First-principles data

| Crystal | Space group | System | experimental value | Theory | Result |
|---|---|---|---|---|---|
| Zr$_{8}$W | I4/mmm | (001) biaxial strain, ε = -1% | - | r²SCAN | lattice parameter a 10.73 Å; lattice parameter c 3.450 Å; crystallographic density D$_{x}$ 7.643 g/cc; average nearest-neighbor distance 2.965 Å; shortest center-to-vertex distance in the Zr coordination polyhedron 2.888 Å; largest Zr–ligand distance in the first coordination shell 3.729 Å |
| GdOH | R$\bar{3}$m | (0001) biaxial strain, ε = +3% | - | GGA-PBEsol | lattice parameter a 3.909 Å; lattice parameter c 18.30 Å; crystallographic density D$_{x}$ 7.168 g/cc; average nearest-neighbor distance 2.306 Å; shortest center-to-vertex distance in the O coordination polyhedron 2.290 Å; largest O–ligand distance in the first coordination shell 2.315 Å |
| HfTi$_{2}$Te$_{6}$ | P$\bar{3}$1m | (0001) biaxial strain, ε = +1.2% | - | r2SCAN+D3(BJ) | lattice parameter a 6.748 Å; lattice parameter c 6.550 Å; crystallographic density D$_{x}$ 6.685 g/cc; average nearest-neighbor distance 2.798 Å; shortest center-to-vertex distance in the Hf coordination polyhedron 2.856 Å; largest Hf–ligand distance in the first coordination shell 2.856 Å |
| NbWMoSe6 | Cm | -2% biaxial strain in the (010) plane | - | r2SCAN+D3(BJ) | lattice parameter a 12.64 Å; lattice parameter b 3.388 Å; lattice parameter c 9.865 Å; crystallographic density D$_{x}$ 7.751 g/cc; average nearest-neighbor distance 2.524 Å; shortest center-to-vertex distance in the Mo coordination polyhedron 2.526 Å |
| CoPtCuAl3 | Pmm2 | - | - | GGA-PBEsol | lattice parameter a 4.191 Å; lattice parameter b 4.197 Å; lattice parameter c 5.424 Å; crystallographic density D$_{x}$ 6.936 g/cc; average nearest-neighbor distance 2.468 Å |
| LaMn$_{2}$GeSi | I4mm | antiferromagnetic order between adjacent (001) planes | - | GGA-PBEsol | lattice parameter a 3.987 Å; lattice parameter c 10.69 Å; crystallographic density D$_{x}$ 6.832 g/cc; average nearest-neighbor distance 2.519 Å |
| Cd5SSeTe3 | R3m | R3m order with 29% unlike pairs | - | r²SCAN | lattice parameter a 4.486 Å; lattice parameter c 54.92 Å; crystallographic density D$_{x}$ 5.496 g/cc; average nearest-neighbor distance 2.697 Å |
| Hf$_{3}$Si$_{3}$N$_{8}$ | R3 | - | - | GGA-PBEsol | lattice parameter a 9.153 Å; lattice parameter c 6.682 Å; crystallographic density D$_{x}$ 7.519 g/cc; average nearest-neighbor distance 1.805 Å; shortest center-to-vertex distance in the N coordination polyhedron 1.709 Å; largest N–ligand distance in the first coordination shell 1.970 Å |
| L21 TaCo$_{2}$Al | - | - | a = 5.93 Å (298 K) | GGA-PBEsol | lattice parameter a 5.899 Å; crystallographic density D$_{x}$ 10.54 g/cc; average nearest-neighbor distance 2.555 Å; shortest center-to-vertex distance in the Co coordination polyhedron 2.555 Å; largest Co–ligand distance in the first coordination shell 2.555 Å |
| IrCuAl$_{6}$ | P$\bar{6}$m2 | - | - | r²SCAN | lattice parameter a 4.295 Å; lattice parameter c 7.616 Å; crystallographic density D$_{x}$ 5.700 g/cc; average nearest-neighbor distance 2.488 Å |
| Cu$_{2}$Ni$_{2}$TeO$_{6}$ | C2/m | - | - | r²SCAN | lattice parameter a 5.360 Å; lattice parameter b 8.832 Å; lattice parameter c 5.524 Å; crystallographic density D$_{x}$ 6.339 g/cc; average nearest-neighbor distance 2.011 Å; β angle of the conventional unit cell 110.3 ° |
| TiSe5 | Cmcm | - | - | r2SCAN+D3(BJ) | lattice parameter a 3.562 Å; lattice parameter b 13.40 Å; lattice parameter c 12.13 Å; crystallographic density D$_{x}$ 5.076 g/cc; average nearest-neighbor distance 2.491 Å; shortest center-to-vertex distance in the Se coordination polyhedron 2.330 Å |